First-principles data

[r²SCAN+rVV10] NH4CdCl3-type rubidium lead triiodide: second-order elastic constant C44 = 9.4 GPa, second-order elastic constant C55 = 6.8 GPa, second-order elastic constant C66 = 13.3 GPa
[r²SCAN+rVV10] RbY2AgS4 (#63): effective mass of holes in the a direction = 0.40 m₀, effective hole mass along the crystallographic c axis = 1.4 m₀, mh* (∥ b) = 5.1 m₀
[r²SCAN with spin–orbit coupling] KAgBaCl4 (#11): valence-band spin-splitting energy = 0.00 meV, spin-splitting parameter α of the valence band = 0.00 eV Å, spin-splitting energy ΔE (CB) = 0.00 meV, conduction-band spin-splitting constant α = 0.00 eV Å
[r²SCAN] Ta6CrRu3 (#11): Drude plasma frequency = 3.21 eV, root mean square (RMS) electron velocity on the Fermi surface = 4.42 ×10⁵ m/s, ρ0λ product = 23.1 ×10⁻¹⁶ Ω m², plasma frequency along the direction where it is lowest = 3.00 eV, largest principal plasma frequency = 3.38 eV, ρ0λ along the best axis = 21.1 ×10⁻¹⁶ Ω m²
[r²SCAN+U] Mn6O5F7 (#5): bulk/shear modulus ratio = 2.72, longitudinal sound velocity = 6.67 km s⁻¹, shear sound velocity = 3.31 km s⁻¹, mean acoustic wave velocity = 3.72 km s⁻¹, Debye temperature (ΘD) = 493 K, amorphous limit of the lattice thermal conductivity = 1.5 W m-1 K-1
[r²SCAN] Rb3KBe2F8 (#164): r²SCAN energy gap without spin-orbit interaction = 7.40 eV
[r²SCAN] BaCu3 (#194): mean atoms-in-molecules (AIM) charge on Ba = 1.16 e, mean atoms-in-molecules (AIM) charge on Cu = -0.39 e
[r²SCAN] Ce2Zn6Ge3 (#189): ⟨V_Bader⟩(Ce) = 21.7 Å^3, ⟨V_Bader⟩(Zn) = 16.0 Å^3, ⟨V_Bader⟩(Ge) = 22.4 Å^3
[r²SCAN+rVV10] Cd2Zn2TeSe3 (#5): electron density-of-states effective mass = 0.11 m₀, NC (300 K) = 8.9e+17 per cm³, energy separation to the next conduction band = 1.73 eV, mh = 0.60 m₀, valence-band density-of-states effective mass = 0.92 m₀, effective density of states in the valence band at 300 K = 2.2e+19 per cm³
[r²SCAN] PbCdZnO4 (#74): energy separation between the two highest valence bands = 0.16 eV
[r²SCAN] UO2(SeO4) (uranyl selenate) (#14): n(O 2p) per atom summed over filled states = 4.6, normalized first moment of the occupied O 2p projected density of states about the VBM = -2.16 eV
[r²SCAN] LaRhSe3 (#62): bulk/shear modulus ratio = 2.13, longitudinal sound velocity = 4.40 km s⁻¹, shear sound velocity = 2.36 km s⁻¹, mean acoustic wave velocity = 2.64 km s⁻¹, Debye temperature (ΘD) = 279 K, amorphous limit of the lattice thermal conductivity = 0.64 W m-1 K-1
[r²SCAN+rVV10] C14H12FNO2 (Pc): energy above the convex hull = 253 meV/atom, atomization energy per atom = 5.11 eV/atom, crystallographic density Dx = 1.46 g/cm^3
[r²SCAN+U] CoMnWO6 (#163): n(O 2p) per atom summed over filled states = 4.9, normalized first moment of the occupied O 2p projected density of states about the VBM = -3.33 eV
[r²SCAN] SrCu2Si2 (#139): ⟨V_Bader⟩(Sr) = 17.0 Å^3, ⟨V_Bader⟩(Cu) = 15.2 Å^3, ⟨V_Bader⟩(Si) = 19.4 Å^3
[r²SCAN] TlCuHfSeS2 (#63): effective mass of holes in the a direction = 0.27 m₀, effective hole mass along the crystallographic c axis = 0.73 m₀, mh* (∥ b) = 47 m₀